Simulation summary

Within r2SCAN-D4//ωB97X-D3(BJ), the Ca(O2CH) + rearranged O2CH⁺ + 2e⁻ channel in the electron ionization of gas-phase Ca(O2CH)2 (remark: not checked against measurements) is found to have a 0 K thermochemical limit for the reaction of 13.31 eV.
Within RPBE//rev-vdW-DF2, the reaction chd* → cyclo[CH2CHCHCHCHCH]* + H* on Ir(111) (chd: 1,3-cyclohexadiene) is found to have an activation barrier relative to the adsorbed reactant of 0.56 eV and a transition-state energy referenced to the vapour-phase reactant of -0.25 eV.
Within transition-state theory on rev-vdW-DF2//r2SCAN+rVV10, bis(2,4-dimethylpentadienyl)ruthenium adsorbed on bare cubic TaN(100), distorted (1.54 nm² periodic slab model) (remark: not checked against measurements; includes a rearrangement of the surface; its electronic state is in doubt; the adsorbed molecule has a nearly broken bond; the ideal slab's distortion is peculiar to this cell) is found to have an Arrhenius desorption activation energy of the intact molecule at 250 °C of 3.65 eV, a lg(k_des/s⁻¹), molecular desorption, T = 150 °C of -23.4, a lg(k_des/s⁻¹), molecular desorption, T = 250 °C of -15.0, a lg(k_des/s⁻¹), molecular desorption, T = 350 °C of -9.4 and a lg(k_des/s⁻¹), molecular desorption, T = 450 °C of -5.4.
the gas-phase reaction Nb(NtBu)H3 → Nb(NtBu)H2 + H was studied in a collision-limit estimate on ωB97M-V//PBE0-D3(BJ) (remark: not checked against measurements), where its upper-bound log10 k(p→∞) at 200 °C, with k in s⁻¹ equals -15.7, its upper-bound log10 k(p→∞) at 300 °C, with k in s⁻¹ equals -9.9 and its upper-bound log10 k(p→∞) at 400 °C, with k in s⁻¹ equals -5.9.
A surface O atom (bonded to Si, and to Si of the adsorbate; 0.3 Å below the adsorbate-free surface's top heavy atom) beside the adsorbed product of the step O-Si(nPr)(OMe)2* + H2O → O-Si(OH)(OMe)2* + C3H8 (earlier: Si(nPr)(OMe)3 binds at O-H and loses OMe as MeOH) on hydroxylated α-cristobalite SiO2(101) (single silanols, 4.9 OH/nm²) (at a coverage of 0.61/nm²) was studied in HSE06 ΔSCF on r2SCAN+rVV10 geometries (remark: its lab check passed, but had no case like this; the product may have lower forms), where its E_B(O 1s) (adsorbate-free surface E_vac = 0, calibrated to one experimental line) equals 537.96 eV and its oxygen 1s core-electron binding energy shift (ΔCEBE) from the same level in the substrate equals 0.01 eV.
Within ωB97X-D3(BJ), gaseous GeMe3I (name: iodotrimethylgermane) is found to have a central atom–ligand distance d(Ge–C) of 1.942 angstrom, a distance between Ge and I of 2.516 angstrom, a C-Ge-C bond angle of 112 degrees and an angle C-Ge-I of 107 degrees.
Within r2SCAN with a full core hole, an O atom (of a hydroxyl; neighbours Zn at 1.93 Å (which has 4 O), Zn at 2.07 Å (4 O), In at 2.43 Å (5 O); H at 0.979 Å; 0.98 Å from the defect) at interstitial H (charge +1; as a hydroxyl; nearest metals Zn at 2.4 Å, Zn at 2.5 Å, In at 2.8 Å, Ga at 3.0 Å and In at 3.1 Å) in a-In–Ga–Zn–O with cation ratio In:Ga:Zn = 2:1:2 (remark: such values missed their lab check; a learned potential made the glass) is found to have an O K-edge absorption onset shift relative to the same atom without the defect of 2.05 eV and a shift of the intensity-weighted mean energy of the O K-edge absorption vs. the same atom with the defect absent of 0.73 eV.
Within HSE06-D3//r2SCAN+rVV10, EtSH adsorbed on hydroxylated monoclinic ZrO2(-111), with 4.5 bridging OH per nm² (coverage 0.75 per nm², reacted: split into C2H5S (on Zr) and H (on O), 1 S-H bond opened) (remark: not checked against measurements; other products may be lower) is found to have a reactive adsorption energy from the gas (negative if exothermic) of -1.59 eV.